| Crystal | Space group | Method | Remark | Average electron effective mass [m_e] |
|---|---|---|---|---|
| GeBi2Te4 | R3m | DFT (LDA) | doubtful: the gap is so narrow that the bands may be inverted | 0.16 |
| LiTlSSe | Cc | DFT (r2SCAN) | - | 0.25 |
| AgInSiTe4 | I-4 | r2SCAN+D3(BJ) | doubtful | 0.51 |
| ordered Ga0.5Al0.5Sb | P21/m | DFT (r2SCAN) | - | 0.19 |
| LiAgCl2 | I-42d | DFT (r2SCAN) | - | 0.45 |
| RbCd2BO3Cl2 | R32 | r2SCAN+D3(BJ) | - | 0.53 |
| Ca2InSbO6 | C2/m | DFT (LDA) | - | 0.38 |
| Hf2SnS4Se2 | P-3m1 | r2SCAN+D3(BJ) | - | 0.50 |